First-principles data

[RPBE] Zn diffusion along the (10-12)[1-210] symmetric tilt grain boundary in hcp Ru (remark: the same calculation in r2SCAN missed its lab check): energy of the substitutional Zn above the most stable state of Zn there = 0.00 eV, energy of the pair of substitutional Zn and a vacancy on Ru sites above the most stable state of Zn there = 1.27 eV, energy of the Zn interstitial or interstitialcy above the most stable state of Zn there = 3.50 eV